First-principles data

a-Al2O3 with an OH site density of 7.2 sites/nm², reaction [C2H5S2]* + MoCl5 → Cl* + [C2H5S2]MoCl4 at a full inhibitor layer of 1,2-ethanedithiol (bound by ethanedithiol + OH* → C2H5S2* + H2O; 2.7 per nm²), 1.11 nm² periodic slab model by optB88-vdW//r2SCAN+rVV10 (remark: not checked against measurements; an unconfirmed saddle; one patch of a glass that a learned potential made; the slab has a lower form) => ETS relative to the separated reactants -1.24 eV, surface reaction barrier starting from the adsorbed state 0.22 eV
wurtzite ZnO(0001) surface hydroxylated with 5.6 OH/nm² at bridging sites, reaction Ru(EtCp)2 → Ru(EtCp)* + EtCp* (Ru(EtCp)2 = bis(ethylcyclopentadienyl)ruthenium) at a full inhibitor layer of aniline (bound by aniline + OH* → C6H6N* + H2O; 4.9 per nm²), less one molecule per cell,, 1.44 nm² periodic slab model by r2SCAN+rVV10 (remark: not checked against measurements; a structure isn't fully relaxed; a surface atom is drawn up, over an unknown barrier; from a constrained structure, not a true saddle; the polar slab has an unscreened field) => ETS relative to the separated reactants 8.13 eV, surface reaction barrier starting from the adsorbed state 8.86 eV, transition-state energy difference between the inhibited and uninhibited surfaces (inhibited − uninhibited, each at its best site) 7.71 eV
a-HfO2 with an OH site density of 6.7 sites/nm², reaction O-H* + HfCl4 → O-HfCl3* + HCl at a full inhibitor layer of phenylphosphonic acid (bound by PhPO3H2 + OH* → PC6H5O3* + H* + H2O; 3.3 per nm²), 1.19 nm² periodic slab model by rev-vdW-DF2//r2SCAN+rVV10 (remark: not checked against measurements; an unconfirmed saddle; one patch of a glass that a learned potential made) => ETS relative to the separated reactants 0.22 eV, surface reaction barrier starting from the adsorbed state 1.06 eV, transition-state energy difference between the inhibited and uninhibited surfaces (inhibited − uninhibited, each at its best site) 1.54 eV
clean Cu(111), reaction Ru(EtCp)2 → Ru(EtCp)* + EtCp* (Ru(EtCp)2 = bis(ethylcyclopentadienyl)ruthenium) at a full inhibitor layer of butylsilane (bound by SiH3(nBu) → SiC4H11* + ½ H2; 6.1 per nm²), less one molecule per cell,, 1.48 nm² periodic slab model by optB88-vdW//r2SCAN+rVV10 (remark: not checked against measurements; a surface atom is drawn up, over an unknown barrier; from a constrained structure, not a true saddle; its electronic state is in doubt) => ETS relative to the separated reactants 4.00 eV, surface reaction barrier starting from the adsorbed state 5.13 eV
model of the native oxide film on cobalt, wurtzite CoO(0001) with bridging OH at a surface density of 5.7 nm⁻², reaction O-H* + MoO2Cl2 → O-MoO2Cl* + HCl at a full inhibitor layer of 3-hexyne (bound by hexyne + H* → C6H11*; 2.8 per nm²), less one molecule per cell,, 1.40 nm² periodic slab model by rev-vdW-DF2//r2SCAN+rVV10 (remark: not checked against measurements; this method nearly closes the oxide's gap) => ETS relative to the separated reactants -1.35 eV, surface reaction barrier starting from the adsorbed state 0.63 eV, transition-state energy difference between the inhibited and uninhibited surfaces (inhibited − uninhibited, each at its best site) -0.09 eV
clean c-TaN(100), distorted, reaction [C2H3O2]* + Ta(NMe2)5 → NMe2* + [C2H3O2]Ta(NMe2)4* (Ta(NMe2)5 = pentakis(dimethylamido)tantalum) at a full inhibitor layer of acetic acid (bound by AcOH → C2H3O2* + ½ H2; 5.2 per nm²), 1.54 nm² periodic slab model by optB88-vdW//r2SCAN+rVV10 (remark: not checked against measurements; a structure isn't fully relaxed; from a constrained structure, not a true saddle; the ideal slab's distortion is peculiar to this cell) => ETS relative to the separated reactants 3.21 eV
OH-terminated hexagonal La2O3(0001) at a coverage of 10.0 OH nm⁻², reaction O-H* + MoCl5 → O-MoCl4* + HCl at a full inhibitor layer of butanethiol (bound by BuSH + OH* → C4H9S* + H2O; 5.8 per nm²), 1.20 nm² periodic slab model by optB88-vdW//r2SCAN+rVV10 (remark: not checked against measurements; from a constrained structure, not a true saddle; the slab has a lower form; the surface has many forms, and lower ones may exist) => ETS relative to the separated reactants 4.17 eV, surface reaction barrier starting from the adsorbed state 4.83 eV, transition-state energy difference between the inhibited and uninhibited surfaces (inhibited − uninhibited, each at its best site) 7.65 eV
a-SiO2 with an OH site density of 4.1 sites/nm², reaction O-[C10H23Si]* + MoO2Cl2 → O-MoOCl2(O[C10H23Si])* at a full inhibitor layer of (dimethylamino)dimethyl(octyl)silane (bound by SiMe2(nOct)(NMe2) + H* → SiC10H23* + C2H7N; 2.8 per nm²), 1.45 nm² periodic slab model by optB88-vdW//r2SCAN+rVV10 (remark: not checked against measurements; an unconfirmed saddle; one patch of a glass that a learned potential made; the slab has a lower form) => ETS relative to the separated reactants 1.25 eV, surface reaction barrier starting from the adsorbed state 2.09 eV
Si0.5Ge0.5(100), with OH on each dimer's Si and H on its Ge, on alternate sides of the row, reaction Ge-H* + MoO2Cl2 → Ge-(MoO2Cl2·H)*, 1.22 nm² cell by r2SCAN+rVV10 (remark: this method missed its lab check on barriers; one random arrangement of the alloy) => ETS relative to the separated reactants -0.16 eV
amorphous MoO3 with 4.1 OH per nm² (a model of molybdenum's native oxide), reaction O-H* + Hf(NMe2)4 → O-Hf(NMe2)3* + HNMe2 (Hf(NMe2)4 = tetrakis(dimethylamido)hafnium) at a full inhibitor layer of bis(dimethylamino)dimethylsilane (bound by SiMe2(NMe2)2 + H* → SiC4H12N* + C2H7N; 2.0 per nm²), less one molecule per cell,, 1.46 nm² cell by r2SCAN+rVV10 (remark: not checked against measurements; from a constrained structure, not a true saddle; its electronic state is in doubt; one patch of a glass that a learned potential made) => ETS relative to the separated reactants -1.84 eV, surface reaction barrier starting from the adsorbed state 0.27 eV
bare TiN(100), reaction RuCpEt(CO)2 → Ru(C5H5)Et(CO)* + CO* (RuCpEt(CO)2 = dicarbonyl(cyclopentadienyl)(ethyl)ruthenium) at a full inhibitor layer of aniline (bound by aniline → C6H6N* + ½ H2; 4.5 per nm²), less one molecule per cell,, 1.78 nm² cell by rev-vdW-DF2//r2SCAN+rVV10 (remark: not checked against measurements; from a constrained structure, not a true saddle) => ETS relative to the separated reactants 1.58 eV, surface reaction barrier starting from the adsorbed state 2.15 eV, transition-state energy difference between the inhibited and uninhibited surfaces (inhibited − uninhibited, each at its best site) 1.77 eV
bare Mo(110), reaction Al(iBu)3 → Al(iBu)2* + iBu* (Al(iBu)3 = triisobutylaluminium) at a full inhibitor layer of aniline (bound by aniline → C6H6N* + ½ H2; 2.6 per nm²), 1.54 nm² cell by optB88-vdW//r2SCAN+rVV10 (remark: not checked against measurements; from a constrained structure, not a true saddle) => ETS relative to the separated reactants 2.78 eV, surface reaction barrier starting from the adsorbed state 4.10 eV, transition-state energy difference between the inhibited and uninhibited surfaces (inhibited − uninhibited, each at its best site) 5.32 eV
clean W(110), reaction MoO2(acac)2 → C10H13MoO6* + H* (by C-H scission; MoO2(acac)2 = bis(acetylacetonato)dioxomolybdenum) at a full inhibitor layer of acetylacetone (enol) (bound by Hacac → C5H7O2* + ½ H2; 2.7 per nm²), 1.48 nm² periodic slab model by rev-vdW-DF2//r2SCAN+rVV10 (remark: not checked against measurements) => ETS relative to the separated reactants 0.75 eV, surface reaction barrier starting from the adsorbed state 1.50 eV, transition-state energy difference between the inhibited and uninhibited surfaces (inhibited − uninhibited, each at its best site) 6.17 eV, ΔE_rxn (separated reactants → adsorbed products) 0.42 eV
clean Ru(0001), reaction Cu(dmap)2 → C10H23CuN2O2* + H* (by C-H scission; Cu(dmap)2 = bis(1-dimethylamino-2-propoxo)copper), 1.57 nm² periodic slab model by RPBE//r2SCAN+rVV10 (remark: r2SCAN+rVV10 missed its lab check on barriers; other bonds change too) => ETS relative to the separated reactants -0.04 eV
4H-SiC(0001), with one H on each top Si atom, reaction Mo(PhEt)2 → Mo(PhEt)* + PhEt (Mo(PhEt)2 = bis(ethylbenzene)molybdenum), 0.98 nm² cell by rev-vdW-DF2//r2SCAN+rVV10 (remark: r2SCAN+rVV10 missed its lab check on barriers; a lower path may exist; a structure isn't fully relaxed; on the hexagonally stacked one of this polytype's two terraces) => ETS relative to the separated reactants 1.49 eV
amorphous Si2N2O with 1.7 NH2, 3.4 OH and 3.4 NH per nm², reaction O-H* + Ru(EtCp)2 → O-Ru(EtCp)* + EtCpH (Ru(EtCp)2 = bis(ethylcyclopentadienyl)ruthenium) at a full inhibitor layer of (dimethylamino)trimethylsilane (bound by SiMe3(NMe2) + H* → SiC3H9* + C2H7N; 2.5 per nm²), 1.18 nm² cell by HSE06-D3(BJ)//r2SCAN+rVV10 (remark: not checked against measurements; from a constrained structure, not a true saddle; its edge-sharing tetrahedra may be unusually reactive; one patch of a glass that a learned potential made; the slab has a lower form) => ETS relative to the separated reactants 4.42 eV, surface reaction barrier starting from the adsorbed state 5.12 eV, transition-state energy difference between the inhibited and uninhibited surfaces (inhibited − uninhibited, each at its best site) 3.12 eV